DFT results

Ga2TeSe, 2D sheet, parallel bilayer, Te-on-Ga stacking
functional: LDA
remark: doubtful
electron affinity: 4.80 eV

NbWS2Se2 (Pm), 1/1 superlattice
functional: PBE+D3(BJ)
volume: 19.1 Å³/atom

NiClBr, 2D sheet, bilayer, 180° twist, Cl on top of Ni
functional: HSE06
largest spin moment on one atom: 1.610 μB

Mg2SeSO2 (R3m), 2/2 superlattice
functional: PBEsol
energy of formation: -1.29 eV/atom

GaInNAs (P3m1)
functional: PET-OMat-S (machine-learned potential)
shear modulus (Hill average): 13.98 GPa
Young's modulus (Hill average): 39.20 GPa
elastic constant C11: 67.80 GPa
elastic constant C12: 58.70 GPa
elastic constant C13: 57.92 GPa
elastic constant C33: 151.4 GPa

Be2Fe2CoNiSi2 (P-4m2), 1/1 superlattice
functional: revPBE
theoretical band gap: 0.00 eV

WSe2, 2D sheet, two monolayers stacked with a 180° twist, selenium over hollow sites
functional: PBE+D3(BJ)
binding energy of the two layers: 0.507 J/m²

KTlPb2I6 (Amm2), 1/1 superlattice
functional: MS2
remark: doubtful: it includes the strain energy of another functional's geometry
energy of formation: -0.92 eV/atom